Crystal; Symmetry; Method; Calculated E_gap [eV]
Ba₂MnCrP₄O₁₄; P1; PBEsol+DMFT; 3.79